First-principles data

Task: estimate the DFT (PBEsol) result for C-site Ta in 4H-SiC (4H, Ta_C(k), q = +3, Ta atom relaxed off-site, akin to an Ta_i–vacancy complex) (remark: from a small supercell, whose images affect the defect strongly).
Answer: distance from Ta to Si (the 3rd nearest Si among the neighbors of Ta and of its starting site) 2.36 Å, stretching force constant between Ta and Si (the 3rd nearest Si among the neighbors of Ta and of its starting site) 16.8 eV/Å², distance from Ta to Si (the 4th nearest Si among the neighbors of Ta and of its starting site) 3.10 Å and stretching force constant between Ta and Si (the 4th nearest Si among the neighbors of Ta and of its starting site) 0.4 eV/Å²

Task: estimate the r²SCAN ΔSCF result for an added Al atom (bonded to 3 O at 1.84 to 1.90 Å and 1 Mo at 2.75 Å; 1.0 Å outside the electrode's outer plane) at Al on Mo's site (1.0 Å outside the electrode's outer plane) in a stack of a-Al2O3 between two Mo(110) contacts (6.2 extra O/nm²) (remark: atoms' shifts narrowly missed their lab check; one small model of the interface; the stack has a lower, rebuilt form; the oxide's binding energies are probably too high).
Answer: core-level Al 2p binding energy (from the Fermi level, calibrated to one measured line) 73.87 eV